DFT results

Q: What does rev-vdW-DF2 give for the band of the In-O stretch of OH bonded to Al and In (mixed with the bend of OH bonded to Al and In; the higher in wavenumber of 2 such; one mode per cell) at the reacting site before the step O-H* + O-AlMe2* → (O)2AlMe* + CH4 (earlier: AlMe3 monomer binds at O-H and loses Me as CH4) on a-InGaZnO4 (6.9 OH/nm²) (1.2 nm² per periodic cell) (remark: not checked against measurements; one small patch, and a learned potential made the glass)?
A: The IR intensity per cell with the field normal to the surface is 3.8 km/mol.

Task: estimate the r2SCAN molecular dynamics result for one impact of a neutral 25 eV Ar atom on clean Si(100)-p(2×2) with buckled dimers (75° from the surface normal, b = 0.90 Å from Si (at the top) and b = 1.96 Å from Si (0.7 Å below top), T_slab = 0 K, depth below the uppermost host atom, negative above) (remark: one trajectory, not a mean).
Answer: depth of the incident particle at 36.9 fs -2.29 Å, depth of the incident particle at 42.9 fs -2.17 Å, depth of the incident particle at 66.8 fs -1.72 Å, depth of the incident particle at 86.7 fs -1.55 Å, depth of the incident particle at 92.1 fs -1.61 Å and depth of the incident particle at 125.5 fs -2.41 Å